## lithium bismuth antimonide (Li12Bi3Sb) (No. 221)
r²SCAN results
hole conductivity effective mass (directional harmonic mean): 0.252 m₀
ΔH_mix relative to Li3Sb (Fm-3m) and Li3Bi (Fm-3m): 0.945 meV atom⁻¹

## cesium strontium phosphide (CsSrP) (No. 129)
LDA results
hole conductivity effective mass (directional harmonic mean): 0.995 m₀
Hill shear modulus: 9.68 GPa
E_VRH: 25.59 GPa
stiffness matrix element C11: 42.82 GPa
stiffness matrix element C12: 9.58 GPa

## Sn4S6TeSe (P3m1)
r²SCAN results
hole conductivity effective mass (directional harmonic mean): 0.539 m₀

## Hg2Be3Se3Te2 (No. 8)
r²SCAN results
hole conductivity effective mass (directional harmonic mean): 0.508 m₀
Hill shear modulus: 27.27 GPa
E_VRH: 70.32 GPa
Hill-averaged Poisson ratio: 0.290
polycrystalline P-wave velocity: 3.768 km/s